Simulation summary

At the DD-PBE0 level, fluorine incorporated in place of oxygen in an amorphous In-Zn-O network (In-to-Zn ratio of 2 to 1) (for E_F at the conduction band minimum and ½F2 and ½O2 reservoirs, at the oxygen site formerly bound to zinc at 1.89 and 1.98 Å and indium at 2.15 and 2.18 Å) (remark: a learned potential made the glass; not checked against measurements; one site in one model) shows a formation energy (charge +1) of -0.82 eV and a formation energy (charge -1) of 0.93 eV.

According to RPBE, the Cu(111)/bcc Ta(110) CSL heterointerface containing Au (one impurity atom per 0.78 nm², near-coincidence match of 14:10 surface cells, in-plane rotation 10.2°, misfit accommodated by straining the tantalum 3.1% and -2.7%) (remark: not checked against measurements; an idealized interface, with no sites tried inside the Ta) has a segregation energy from a substitutional site in bulk Cu (negative if bound) (most stable site) of -0.38 eV.

According to ωB97M-V//ωB97X-D3(BJ), the gas-phase dissociation SeBr(NH2)⁺ → Se(NH2) + Br⁺ (remark: not checked against measurements) has a dissociation energy at 0 K of 5.12 eV.

At the scalar-relativistic ωB97M-V level, an isolated neutral In–Au atom pair (lowest state found, classical two-body scattering using the repulsive portion of V(R), COM collision energy) (remark: not checked against measurements) shows a momentum-transfer cross section (at 100 eV) of 5.78 Å², a momentum-transfer cross section (at 300 eV) of 3.79 Å², a momentum-transfer cross section (at 1000 eV) of 2.17 Å² and a momentum-transfer cross section (at 3000 eV) of 1.22 Å².

At the LAK on r²SCAN geometries level, SnO2:Nb (P42/mnm, 3.12% of Sn sites, [Nb] = 8.6×10²⁰ cm⁻³) (non-SOC calculation, ordered array of neutral impurities, host at its undoped r2SCAN lattice constants) (remark: not checked against measurements; dopant states pin the Fermi level, so the carrier count is an estimate) shows a magnetic moment per dopant of 0.83 μB, a magnetic moment on Nb of 0.62 μB and a magnetic moment on Nb's neighbors of -0.05 μB.

According to r²SCAN+rVV10//rev-vdW-DF2, the reaction SiH* → H* + Si* on Ru(0001) (remark: the same calculation in rev-vdW-DF2 missed its lab check) has an activation barrier from the adsorbed reactant of 0.11 eV.

At the rev-vdW-DF2 level, a single Ti atom adsorbed on a suspended 2H-MoS2 monolayer (remark: such values missed their lab check) shows a transition level above valence band (+2/+1) of -0.08 eV, a transition level below conduction band (+2/+1) of 1.81 eV, a transition level relative to the vacuum level (+2/+1) of -6.24 eV, a transition level above valence band (+1/0) of 0.16 eV, a transition level below conduction band (+1/0) of 1.57 eV and a transition level relative to the vacuum level (+1/0) of -6.00 eV.

At the DFT (PBEsol) level, O_i in W(001)/o-Hf0.5Zr0.5O2/W(001) (separation of 1.9 Å from the electrode's top atomic plane facing interface 1, areal concentration 7.5×10¹³ cm⁻²) (remark: one site in one model) shows a number of Bader electrons that the electrode gains from the defect of -0.82 and a Bader charge of the O atom of -1.29 e.

At the rev-vdW-DF2 level, the reaction Rh(cyclo[CCH2CH2CHCHCH2CH2CH])(Cp)* → Rh(Cp)* + cyclo[CCH2CH2CHCHCH2CH2CH]* on Rh(211) (remark: this method missed its lab check; the barrier may be far too high, as the path may not begin at the reactant's lowest pose; only an estimate, as no saddle converged) shows an activation barrier from the adsorbed reactant of 1.30 eV.

At the ωB97X-D3(BJ) level, the gas-phase reaction Si(CH3)2(N(CH3)2)2 + Si(OCH3)(OSiH3)3 → Si(CH3)2(OCH3)(N(CH3)2) + Si(OSiH3)3(N(CH3)2) (second reactant: a molecular model of a methoxy group; surface modeled: silica) shows a Si-O distance (new bond in the first product) of 1.66 Å, a Si-O Mayer bond order (new bond in the first product) of 1.13, a Hirshfeld charge on the Si in the first product of 0.45 e, a Si-N distance (new bond in the second product) of 1.69 Å, a Si-N Mayer bond order (new bond in the second product) of 1.21 and a Hirshfeld charge on the Si at the reaction site in the second product of 0.57 e.

At the PW6B95-D3(BJ)//ωB97X-D3(BJ) level, the silylation channel of the gas-phase MoO2Cl2 + Si2Cl6 reaction leading to MoO2(SiCl3)Cl + SiCl4 (remark: not checked against measurements) shows an activation enthalpy at 298 K (from separated reactants, singlet path) of 200.0 kJ/mol.

At the DFT (PBEsol) level, TiO2 (rutile phase, 8-f.u. supercell, 1 Ti replaced with Sn) (P1 structure, (101) film constrained to the RuO2 lattice, directions refer to the ideal rutile unit cell) (remark: not checked against measurements; functionals disagree on whether it's polar; for one orientation of the dopants; undoped rutile TiO2 comes out much too soft; includes local shifts around the defects) shows a mean polar displacement of Ti along a of 0.029 Å, a mean polar displacement of Ti along b of 0.019 Å and a mean polar displacement of Ti along c of 0.013 Å.

According to scalar-relativistic CCSD(T), an isolated neutral Mg–Ru atom pair (lowest state found, classical two-body scattering using the repulsive portion of V(R), COM collision energy) (remark: not checked against measurements; less sure, as one determinant describes the pair poorly) has a momentum-transfer cross section (at 100 eV) of 3.52 Å², a momentum-transfer cross section (at 300 eV) of 2.09 Å², a momentum-transfer cross section (at 1000 eV) of 1.02 Å² and a momentum-transfer cross section (at 3000 eV) of 0.487 Å².

At the r²SCAN+rVV10 on rev-vdW-DF2 geometries level, an ordered monolayer of the thiol C18H38S (R-SH → RS* + ½ H2, R = octadecyl) on bare Ag(111) substrate (grafting density 5.56 molecules/nm², 2 per simulation cell) (remark: not checked against measurements) shows a work function of the uncoated surface of 4.53 eV.

At the r²SCAN+rVV10 level, a vacuum-separated ZrO2 (110) slab containing 8 cation planes and constructed from the non-centrosymmetric orthorhombic structure (space group Pca2_1) (polar along c, peroxide formed by adding 3 O to each face of the 37 Å² cell) (remark: not checked against measurements) shows a mean bond length in cation layer 1 (counted from the surface, mean of both faces) of 2.122 Å, a mean bond length in cation layer 2 (counted from the surface, mean of both faces) of 2.147 Å, a mean bond length in cation layer 3 (counted from the surface, mean of both faces) of 2.148 Å and a mean bond length in cation layer 4 (counted from the surface, mean of both faces) of 2.147 Å.

According to r²SCAN with half a core hole, an O atom (of a hydroxyl; neighbours Ga at 2.00 Å (which has 6 O), In at 2.18 Å (6 O), In at 2.51 Å (6 O); H at 0.993 Å; 0.99 Å from the defect) at interstitial H (charge +1; as a hydroxyl; nearest metals Ga at 2.4 Å, In at 2.6 Å, In at 2.6 Å, In at 2.9 Å and Ga at 3.2 Å) in amorphous In-Ga-Zn-O (In:Ga:Zn = 4:1:1) (remark: such values missed their lab check; a learned potential made the glass) has a shift of the onset of the O K-edge absorption (relative to the same atom without the defect) of 2.34 eV and a shift of the centroid of the O K-edge absorption (relative to the same atom without the defect) of 1.80 eV.

At the r²SCAN+rVV10 on rev-vdW-DF2 geometries level, an ordered monolayer of the phosphonic acid C12H11O3P (R-PO(OH)2 → RPO3H* + H*, R = biphenyl-4-yl, H* on a surface anion) on bare monoclinic HfO2(-111) substrate (remark: this kind of calculation missed its lab check; at one density or more, a proton has passed between the heads, so the equation gives their average form) shows a packing density with the lowest energy per molecule (out of 2.29 and 4.58) of 2.29 molecules/nm².

At the rev-vdW-DF2 level, Nb5P3 (space group Pnma) shows a shortest Nb-Nb distance of 2.817 Å, a shortest Nb-P distance of 2.443 Å and a shortest P-P distance of 3.337 Å.

At the PBE0-D3(BJ)//ωB97X-D3(BJ) level, the reaction TeO(OH)2(g) + e⁻ → Te(OH)2⁺(g) + O(g) + 2e⁻ (remark: not checked against measurements) shows a thermochemical threshold energy at 0 K of 12.34 eV.

According to rev-vdW-DF2, the band of the rock of NH2 bonded to Si (one mode per cell) at the reacting site before the step N-HfCl3* + NH3 → N-HfCl2(NH2)* + HCl (earlier: HfCl4 binds at N-H and loses Cl as HCl) on β-Si3N4(0001) with 6.0 NH2 and 6.0 NH per nm² (1.5 nm² cell) (remark: not checked against measurements; less sure, as it couples to atoms that were held) has an infrared intensity (per cell, field normal to the surface) of 27 km/mol.

At the HSE06 hybrid DFT level, the point defect Ni(i) in rutile tin dioxide (space group P42/mnm, no. 136) (remark: a lower state may be missing; this method missed its lab check on levels) shows a zero phonon line (electron capture at charge +3) of 2.46 eV, a relaxation energy (electron capture at charge +3) of 1.08 eV, a mean phonon energy (electron capture at charge +3) of 76 meV, a lower bound on the Huang Rhys factor (electron capture at charge +3) of 14.3, a classical barrier to nonradiative capture (electron capture at charge +3) of 0.45 eV and an emission peak if radiative (electron capture at charge +3) of 1.39 eV.

At the r²SCAN+rVV10 level, a shorted capacitor of polar (Pca21) Hf0.5Zr0.5O2 (001) between C-ended TaC(111) electrodes (8 cation planes thick, ordered alloy, rock-salt TaC strained to fit the film, single domain, polarization counted from cubic fluorite, at the interface that the polarization points away from) (remark: not checked against measurements; an electrode reconstructed; an interface reacted) shows an areal density of contacts from the film's O to the electrode's C of 3.8 per nm², a shortest length of contacts from the film's O to the electrode's C of 1.32 Å, a mean length of contacts from the film's O to the electrode's C of 1.35 Å, an areal density of contacts from the film's O to the electrode's Ta of 11.4 per nm², a shortest length of contacts from the film's O to the electrode's Ta of 2.02 Å and a mean length of contacts from the film's O to the electrode's Ta of 2.12 Å.

At the r2SCAN meta-GGA level, a Ga atom (bonded to 4 O; 2.77 Å from the defect) at an O vacancy holding one H (charge +1; as H on metal; the missing O was bonded to 2 Ga and 1 Zn; nearest metals Ga at 1.8 Å, Zn at 2.2 Å, Ga at 2.8 Å, Ga at 3.1 Å and Ga at 3.3 Å) in a-GaZnO (Ga:Zn = 2:1) (remark: such values missed their lab check; a learned potential made the glass) shows a quadrupole coupling C_Q of ⁷¹Ga of 27.2 MHz and a field-gradient asymmetry η of 0.26.

According to binary-encounter-Bethe (BEB) theory on Hartree-Fock orbitals with an ωB97M-V threshold, gaseous PtCl2 (name: platinum dichloride) (remark: not checked against measurements; Hartree-Fock's electronic state may differ from DFT's) has a total electron-impact ionization cross section at 12 eV of 0.0726 Å², a total electron-impact ionization cross section at 15 eV of 1.05 Å², a total electron-impact ionization cross section at 20 eV of 3.59 Å², a total electron-impact ionization cross section at 30 eV of 7.10 Å², a total electron-impact ionization cross section at 50 eV of 10.0 Å² and a total electron-impact ionization cross section at 70 eV of 10.6 Å².